Computed values

With DFT-r2SCAN, we obtain for ScNb2O6 (P2_1/c, no. 14) (remark: the magnetic order is undecided) a magnetic moment of 0.10 μB per atom. Calculations on zircon-type ScAsO4 (I41/amd) with r2SCAN+rVV10 yield a volume of 11.4 Å³ per atom. With DFT-r2SCAN, we obtain for Ti3Co4Ga (P4/mmm, no. 123) a density of 7.26 g/cm³, an energy above competing phases of 27 meV/atom, a cohesive energy of 4.91 eV/atom and a states at Fermi level of 0.36 per eV per atom. Calculations on MgHg2Se2S (Cmc21) with r2SCAN, of the electrons alone, at long wavelengths yield a refractive index of 2.692 and a birefringence of 0.006. Calculations on the (10-1) surface of Li3Ba2TaN4 (C2/c) with DFT-r2SCAN yield a surface energy of 0.64 J/m². Calculations on SiAs2Se4 (Cm, no. 8) with DFT-HSE06 yield a theoretical band gap of 0.50 eV. Calculations on Ag2CdSiTe3Se (Cm) with r2SCAN+rVV10 yield a bulk modulus of 47 GPa. With DFT-r2SCAN, we obtain for Mg31Ru32AlP32 (Cm, no. 8) a volume of 14.5 Å³ per atom. With r2SCAN+rVV10, we obtain for HfGeTe3 (Pnma, no. 62) a bulk modulus of 22 GPa. Calculations on Sc3MoN4 (P2/c, no. 13) with DFT-HSE06 yield a theoretical least direct gap of 1.46 eV. Calculations on Hf14ZrTcO32 (P1) with DFT-r2SCAN yield a shear modulus of 101 GPa and a Young's modulus of 263 GPa. Calculations on the (110) surface of K2GeAs2 (Ibam) with r2SCAN+rVV10 yield a surface energy of 0.33 J/m².